Q: What does HSE06 give for Pb substituting for Ag (3-fold site) in Ag4TeO4S in P213 (1 in 16)?
A: The substitution energy E_sub is -0.09 eV.